formula & symmetry & case & theory & remark & result & lab value \\
\hline
B3 beryllium sulfide & - & substitutional Bi on the Be site (BiBe), 12.5% Bi substitution & PBEsol & - & calculated widest gap in the density of states around E$_{F}$ 0.503 eV; calculated HOMO-LUMO energy gap ΔE$_{HL}$ 0.000 eV & undoped BeS (F-43m): band gap = 5.5 eV \\
Al$_{3}$GaAs$_{4}$ & P3m1 & - & HSE06 & - & calculated widest gap in the density of states around E$_{F}$ 1.918 eV; calculated HOMO-LUMO energy gap ΔE$_{HL}$ 1.918 eV & Ga0.25Al0.75As (alloy, F-43m): band gap = 2.0 eV (300 K, indirect, Schottky barrier photoresponse) \\
TiAg$_{3}$F$_{7}$ & R3m & - & DSH & - & calculated widest gap in the density of states around E$_{F}$ 5.414 eV; calculated HOMO-LUMO energy gap ΔE$_{HL}$ 5.414 eV & - \\
Tl$_{3}$Fr$_{2}$I$_{5}$ & C2/m & neutral vacant Tl site (VTl) (5-fold site), 30-atom supercell & r²SCAN+rVV10 & - & calculated widest gap in the density of states around E$_{F}$ 3.000 eV; calculated HOMO-LUMO energy gap ΔE$_{HL}$ 0.000 eV & - \\
TiCaN$_{2}$ & Pmmn & substitutional P on the N site (PN) (6-fold site), substituted fraction x = 1/16 & LDA & - & calculated widest gap in the density of states around E$_{F}$ 0.442 eV; calculated HOMO-LUMO energy gap ΔE$_{HL}$ 0.442 eV & - \\
CsCl2 & I4/mmm & - & LDA & - & calculated widest gap in the density of states around E$_{F}$ 2.824 eV; calculated HOMO-LUMO energy gap ΔE$_{HL}$ 2.824 eV & - \\
Hf$_{2}$SSe$_{3}$ & - & substitutional Te on the Se site (TeSe) (site 1 of 3) in a sheet, substituted fraction x = 1/18 & rev-vdW-DF2 & - & calculated widest gap in the density of states around E$_{F}$ 0.681 eV; calculated HOMO-LUMO energy gap ΔE$_{HL}$ 0.681 eV & - \\
K$_{3}$NO$_{3}$ & I4cm & - & M08-HX & doubtful & calculated widest gap in the density of states around E$_{F}$ 4.426 eV & - \\
In5Ga3Se4S4 & P1 & - & vdW-DF3-opt2 & - & calculated widest gap in the density of states around E$_{F}$ 0.312 eV; calculated HOMO-LUMO energy gap ΔE$_{HL}$ 0.312 eV & - \\
2H-silicon carbide & - & - & DD-PBE0 & - & calculated widest gap in the density of states around E$_{F}$ 3.250 eV; calculated HOMO-LUMO energy gap ΔE$_{HL}$ 3.250 eV & band gap = 3.33 eV (2H, indirect) \\
calcium zirconate & R$\bar{3}$ & - & B1WC & - & calculated widest gap in the density of states around E$_{F}$ 6.341 eV; calculated HOMO-LUMO energy gap ΔE$_{HL}$ 6.341 eV & - \\
TlNa$_{4}$I$_{5}$ & Immm & - & HSE06 & - & calculated widest gap in the density of states around E$_{F}$ 3.832 eV; calculated HOMO-LUMO energy gap ΔE$_{HL}$ 3.832 eV & - \\